Calculated properties

The reaction Mo(NtBu)2(NMe2)2 → Mo(NtBu)2(NMe2)* + NMe2* (Mo(NtBu)2(NMe2)2 = bis(tert-butylimido)bis(dimethylamido)molybdenum) at a full inhibitor layer of butylphosphonic acid (bound by BuPO3H2 → PC4H10O3* + ½ H2; 5.9 per nm²) on bare (110) face of molybdenum (1.54 nm² periodic slab, gas held at 10 Pa) was studied in transition-state theory on r2SCAN+rVV10 (remark: not checked against measurements; a structure isn't fully relaxed; a surface atom is drawn up, over an unknown barrier; an inhibitor lifts off the surface, over an unknown barrier; from a constrained structure, not a true saddle; includes a rearrangement of the surface; its electronic state is in doubt; the final products' energy is unknown; the inhibitors move aside, over an unknown barrier; with estimated vibrations), where its log10 of the site-normalised net rate (s⁻¹) at 150 °C, parallel reactions not considered equals -58.7, its log10 of the site-normalised net rate (s⁻¹) at 250 °C, parallel reactions not considered equals -48.9 and its log10 of the site-normalised net rate (s⁻¹) at 350 °C, parallel reactions not considered equals -42.2.
heazlewoodite (nickel subsulphide) was studied in r2SCAN meta-GGA, where its a-axis length of the hexagonal cell equals 5.677 Å and its c_hex equals 7.057 Å.
tricarbonyl(1,3-cyclohexadiene)ruthenium adsorbed on amorphous SiO2 with 4.1 Si-CH3 per nm² (intact molecule, surface coverage 0.69 nm^-2) was studied in r2SCAN+rVV10 (remark: one small patch, and a learned potential made the glass), where its surface deformation energy equals 0.01 eV, its adsorbate preparation energy equals 0.01 eV, its interaction energy between the deformed adsorbate and the deformed surface equals -0.61 eV and its nonlocal dispersion contribution to the adsorption energy equals -0.43 eV.
Within ωB97X-D3(BJ), gaseous AlF(OH)⁺ (singlet, cation of: fluoro(hydroxo)aluminium) is found to have an Al–F distance of 1.596 Å, an Al–O distance of 1.585 Å and a θ_F-Al-O of 180 degrees.
missing oxygen atom in amorphous Ga-Zn oxide with an Ga-to-Zn atomic ratio of 1:5 (averaged across sites) was studied in r2SCAN meta-GGA (remark: a learned potential made the glass; probably too shallow; leaves out levels buried in the valence band, so may be too shallow), where its E_d − E_C (filled KS defect level), q = 0 equals -0.88 eV.
Within PBE0-D3(BJ)/SMD//B3LYP-D4 with no outer waters, the complexation equilibrium [Sn(H2O)5]²⁺ + C5H7O2⁻ ⇌ [Sn(C5H7O2)(H2O)2]⁺ + 3 H2O in water (ligand, in any protonation state: acetylacetonate) (remark: the same calculation in ωB97M-V/SMD missed its lab check; the method's mean absolute error on like measurements is 8.8 log units) is found to have a log10 of the complex formation constant at 25 °C of 20.9.
Within r2SCAN meta-GGA, a Ga atom (bonded to 5 O at 1.85 to 2.01 Å) in amorphous In-Ga oxide (In:Ga = 1:1) (defect-free, quenched sample 2) (remark: such values missed their lab check; a learned potential made the glass) is found to have a quadrupole interaction constant C_Q of the ⁷¹Ga nucleus of -16.1 MHz and an asymmetry η_Q of the quadrupole coupling tensor of 0.79.
Within ωB97X-D3(BJ), gaseous TeCl(SMe)⁺ (doublet, cation of: chloro(methanethiolato)tellurium) is found to have a Te partial atomic charge (Hirshfeld) of 0.63 e, a Cl partial atomic charge (Hirshfeld) of 0.05 e, a Hirshfeld charge on the methanethiolato ligand of 0.32 e, a Hirshfeld atomic spin population of tellurium of 0.58, a Hirshfeld atomic spin population of chlorine of 0.08 and a Hirshfeld spin population on the methanethiolato ligand of 0.34.
Within scalar-relativistic r2SCAN, a two-atom system of uncharged Ag and Tl in free space (most stable electronic state found, E = 0 for the dissociated atoms) (remark: not checked against measurements) is found to have a two-body interaction energy at 0.4 Å separation of 8407.1 eV, a two-body interaction energy at 0.45 Å separation of 5870.4 eV, a two-body interaction energy at 0.5 Å separation of 4235.5 eV, a two-body interaction energy at 0.6 Å separation of 2365.9 eV, a two-body interaction energy at 0.7 Å separation of 1368.6 eV and a two-body interaction energy at 0.8 Å separation of 811.8 eV.
Within r2SCAN+rVV10, wurtzite ZnO with Li on 16.7% of the cation sites and Sc on 16.7% of the cation sites (stress-free, one quasi-random Zn32Li8Sc8O48 cell) (remark: not checked against measurements) is found to have a longitudinal acoustic velocity along c (open circuit) of 5.96 km/s.
hydroxylated wurtzite ZnO(0001), with 5.6 bridging OH per nm², after replacing 5.5 OH per nm² by Cl (1.08 nm² cell) was studied in r2SCAN+rVV10 (remark: from a provisional projection; the polar slab has an unscreened field), where its initial mean ICOHP of intact Zn–O backbonds, surface Zn later bonded to 1 added Cl equals -1.97 eV and its mean ICOHP of the intact Zn–O back bonds after modification, for surface Zn bonded to 1 added Cl equals -2.00 eV.
Within scalar-relativistic LDA, a two-atom system of uncharged Sn and Ta in free space (lowest state found, classical two-body scattering using the repulsive portion of V(R), COM collision energy) (remark: not checked against measurements) is found to have a momentum-transport cross section for collisions at 100 eV of 5.46 Å², a momentum-transport cross section for collisions at 300 eV of 3.54 Å², a momentum-transport cross section for collisions at 1000 eV of 2.04 Å² and a momentum-transport cross section for collisions at 3000 eV of 1.15 Å².
Within r2SCAN meta-GGA, wurtzite-type Al0.67Sc0.33N containing O at 6.25% of anion sites and charge-balancing cation vacancies at 2.08% of cation sites (zero stress, one Al31Sc16N45O3 SQS supercell, best unconstrained minimum-energy path found for switching 48 f.u.) (remark: not checked against measurements) is found to have a ferroelectric switching barrier of 61.0 meV per formula unit.
Within a collision-limit estimate on PBE0-D3(BJ), the gas-phase reaction GaCl2(OSiMe3) → GaCl2 + OSiMe3 (remark: not checked against measurements) is found to have a log10 k_∞ (s⁻¹), upper bound, 200 °C of -25.9, a log10 k_∞ (s⁻¹), upper bound, 300 °C of -17.9 and a log10 k_∞ (s⁻¹), upper bound, 400 °C of -12.3.
An O atom (bonded to 3 In and 1 Zn; 3.28 Å from the defect) at an O vacancy holding one H (charge +1; as H on metal; the missing O was bonded to 3 In; nearest metals In at 2.0 Å, In at 2.1 Å, In at 2.2 Å, In at 3.2 Å and Ga at 3.6 Å) in In-Ga-Zn oxide (amorphous, 3:1:1 metal atomic ratio) was studied in r2SCAN meta-GGA (remark: such values missed their lab check; a learned potential made the glass), where its ¹⁷O quadrupole coupling constant (C_Q) equals 3.50 MHz and its asymmetry η_Q of the quadrupole coupling tensor equals 0.49.
surface-bound BBB on aluminum-terminated Al3Ta(110) was studied in optB88-vdW//rev-vdW-DF2 (remark: the same calculation in rev-vdW-DF2 missed its lab check), where its E_f (vs. BH3(g), H2(g)) equals -0.72 eV.
Within B2GP-PLYP-D3(BJ)//ωB97X-D3(BJ), the gas-phase dissociative ionization e⁻ + SiCl2(OtBu) → SiCl2 + OtBu⁺ (rearranged) + 2 e⁻ (remark: not checked against measurements) is found to have a thermochemical reaction threshold ΔE(0 K) of 9.04 eV.
The reaction GeH4(g) → GeH3* + H* (dissociative adsorption) at the two atoms of one dimer (bare Si and bare Si) on clean Si0.5Ge0.5(001)-2×1, strained to the lattice of Si (−2.0%) (2.36 nm² cell) was studied in HSE06-D3(BJ)//r2SCAN+rVV10 (remark: not checked against measurements; one random arrangement of the alloy), where its E_ads of the unreacted molecule (negative = bound) equals -0.68 eV and its product energy referenced to the separated reactants equals -2.37 eV.
Within ωB97X-D3(BJ), gaseous Ge(OH)(OtBu) (name: (tert-butoxo)(hydroxo)germanium) is found to have a Ge partial atomic charge (Hirshfeld) of 0.37 e, a Hirshfeld (stockholder) charge of coordinated OH of -0.19 e and a Hirshfeld (stockholder) charge of the t-butoxy moiety of -0.18 e.
gaseous Ga(OEt) (name: ethoxogallium) was studied in ωB97M-V//ωB97X-D3(BJ), where its energy change of the cation on relaxation from the neutral geometry equals -0.30 eV.
the gas-phase silylation NiCp2 + SiH4 → Ni(SiH3)Cp + CpH was studied in ωB97X-D3(BJ), where its entropy of activation along the spin-triplet route from free reactants at 298 K (1 bar standard state) equals -123.1 J/(mol K) and its zero-point energy contribution to the activation enthalpy relative to the separated reactants on the triplet pathway equals -2.0 kJ mol⁻¹.
yttrium and niobium co-doped o-HfO2 (Pbcn), dopant contents 6.25% Y and 6.25% Nb of cation sites (unstressed, disorder represented by a single Hf28Y2Nb2O64 quasirandom cell) was studied in r2SCAN+rVV10, where its effective coordination number (ECN) of O equals 2.9 and its mean bond length around O equals 2.077 Å.
Within r2SCAN (VASP), Hf_Si at the (111) intrinsic stacking fault in silicon (No. 227) (q = 0) is found to have a Bader charge on Hf at the site closest to the fault plane of 1.4 e, a closest hafnium–silicon contact at the position nearest the plane of the fault of 2.540 Å, an off-center displacement of Hf at the site closest to the fault plane of 1.03 Å, a Q_Bader(Hf), far from the fault of 1.5 e, a distance from Hf to its nearest Si neighbor in the bulk-like region far from the fault of 2.583 Å and an off-center displacement of Hf far from the fault of 0.01 Å.
the gas-phase dissociative ionization e⁻ + SnH2(NHMe2) → SnH2 + HNMe2⁺ + 2 e⁻ was studied in PBE0-D3(BJ)//ωB97X-D3(BJ) (remark: not checked against measurements), where its thermochemical reaction threshold ΔE(0 K) equals 9.11 eV.
An In atom (bonded to 5 O at 2.07 to 2.27 Å) in indium zinc oxide (amorphous, 1 In per 1 Zn) (pristine structure from quench run 1) was studied in HSE06 on r2SCAN geometries (remark: such values missed their lab check, which had only other elements; a learned potential made the glass), where its ¹¹⁵In C_Q equals 399 MHz.
Within ωB97M-V//ωB97X-D3(BJ), the gas-phase dissociative electron attachment e⁻ + Mg(NMe2)2 → Mg(NMe2)⁻ + NMe2 (remark: not checked against measurements) is found to have a thermochemical reaction threshold ΔE(0 K) of 1.69 eV.
S out-diffusion at Al-terminated RuAl(100) (initial state: most stable subsurface site down to 2.15 Å, final state: most stable surface site, 1.4 S atoms nm⁻²) was studied in BEEF-vdW on rescaled rev-vdW-DF2 geometries (remark: not checked against measurements; a host atom moved far off its site; metastable, as a structure with a displaced host atom lies over 1 eV lower; the saddle leads to a state with a displaced host atom), where its overall classical barrier height (ZPE excluded) equals 0.68 eV.
Within r2SCAN on r2SCAN+rVV10 geometries, an Al atom (bonded to 3 O and Al of the surface) of the adsorbed product of the step O-H* + (O)2AlCl* → (O)3Al* + HCl (earlier: AlCl3 monomer binds at O-H and loses Cl as HCl, then the grafted group loses Cl as HCl to another O-H) on hydroxylated α-Al2O3(0001), with 15.3 bridging OH per nm² (coverage 0.73 per nm²) (remark: the product may have lower forms) is found to have a ground-state Bader charge of Al of 2.47 e, a QTAIM charge of Al in the presence of the core hole, including the hole's charge of 2.88 e and a Bader electron gain ΔN of the adsorbate in response to core ionization (overestimates the transferred charge) of 0.59.
O interstitial near the amorphous HfO2/amorphous SiO2 interface (2.2 Å into the amorphous SiO2 from interface 2, bonded to 1 O + 1 Si at charge 0, bonded to 1 Hf + 1 Si at charge -2) was studied in HSE06 hybrid DFT (remark: one site in one model; the defect moves or rebonds away from this site), where its net magnetic moment (spin only) in charge state -1 equals 1 μB, its O–Si bond length, the shortest bond of the O atom, in charge state -1 equals 1.697 Å, its Q(O) from IAO analysis, charge state -1 equals -0.88 e and its largest Hirshfeld-projected spin on any one atom, an O atom, charge state -1 equals 0.49 μB.
Within r2SCAN meta-GGA, a Si dangling bond (backed by three Si, a centre of the Pb family) with added H near the interface of SiO2 on (110) silicon (distance from interface 2 into the Si: 0.8 Å) (remark: one site in one model; shallow levels aren't counted; a lower structure may be missing) is found to have a charge state of lowest formation energy over the whole Si band gap of 0.00 e.
Within scalar-relativistic PBE0, an isolated pair of neutral Nb and Te atoms (lowest electronic state found, relative to the separate atoms) (remark: not checked against measurements) is found to have a two-body interaction energy at 0.35 Å separation of 8353.3 eV, a two-body interaction energy at 0.4 Å separation of 5729.5 eV, a two-body interaction energy at 0.45 Å separation of 4106.9 eV, a two-body interaction energy at 0.5 Å separation of 3052.8 eV, a two-body interaction energy at 0.6 Å separation of 1761.7 eV and a two-body interaction energy at 0.7 Å separation of 1026.6 eV.
Ga diffusion via vacancies in copper dialuminide (No. 140) (replacing aluminum, with an aluminum-site vacancy as its partner) was studied in PBEsol on r2SCAN geometries (remark: the same calculation in r2SCAN missed its lab check; an upper bound), where its extrinsic diffusion activation energy (fixed vacancy concentration) equals 0.56 eV.